Crystal	System	Theory	Remark	Result
gaseous ZrCl3(OSiH3)	name: trichloro(siloxo)zirconium	binary-encounter-Bethe (BEB) theory on G0W0 levels//ωB97X-D3(BJ)	not checked against measurements	peak total electron-impact ionisation cross-section 19.7 Å²; peak position of the electron-impact ionization cross section 71 eV
gaseous SnOF2	name: difluorooxotin	binary-encounter-Bethe (BEB) theory on G0W0 levels//ωB97X-D3(BJ)	this method missed its lab check	peak total electron-impact ionisation cross-section 7.32 Å²
gaseous GaH2I	name: dihydridoiodogallium	binary-encounter-Bethe (BEB) theory on G0W0 levels//ωB97X-D3(BJ)	this method missed its lab check	peak total electron-impact ionisation cross-section 9.58 Å²
gaseous GaCl3(C2H4)	name: trichloro(ethylene)gallium	binary-encounter-Bethe (BEB) theory on Hartree-Fock orbitals with an ωB97M-V threshold	this method missed its lab check	peak total electron-impact ionisation cross-section 16.3 Å²
gaseous InMe2Ph	name: dimethyl(phenyl)indium	binary-encounter-Bethe (BEB) theory on Hartree-Fock orbitals with an ωB97M-V threshold	this method missed its lab check	peak total electron-impact ionisation cross-section 22.7 Å²
gaseous YI	name: yttrium monoiodide	binary-encounter-Bethe (BEB) theory on G0W0 levels//ωB97X-D3(BJ)	not checked against measurements	peak total electron-impact ionisation cross-section 12.6 Å²; peak position of the electron-impact ionization cross section 46 eV
gaseous AuCl(NH3)	name: amminechlorogold	binary-encounter-Bethe (BEB) theory on G0W0 levels//ωB97X-D3(BJ)	not checked against measurements	peak total electron-impact ionisation cross-section 14.4 Å²; peak position of the electron-impact ionization cross section 72 eV
gaseous Ga(AsH3)	name: (arsine)gallium	binary-encounter-Bethe (BEB) theory on G0W0 levels//ωB97X-D3(BJ)	this method missed its lab check	peak total electron-impact ionisation cross-section 10.3 Å²
gaseous GeF	name: fluorogermylidyne radical	binary-encounter-Bethe (BEB) theory on G0W0 levels//ωB97X-D3(BJ)	this method missed its lab check	peak total electron-impact ionisation cross-section 4.79 Å²
gaseous ZnHBr	name: bromohydridozinc	binary-encounter-Bethe (BEB) theory on G0W0 levels//ωB97X-D3(BJ)	this method missed its lab check	peak total electron-impact ionisation cross-section 7.70 Å²
gaseous TeHI	name: hydridoiodotellurium	binary-encounter-Bethe (BEB) theory on G0W0 levels//ωB97X-D3(BJ)	this method missed its lab check	peak total electron-impact ionisation cross-section 11.8 Å²
gaseous Mo(NtBu)2H2	name: bis(tert-butylimido)dihydridomolybdenum	binary-encounter-Bethe (BEB) theory on G0W0 levels//ωB97X-D3(BJ)	not checked against measurements	peak total electron-impact ionisation cross-section 33.9 Å²; peak position of the electron-impact ionization cross section 72 eV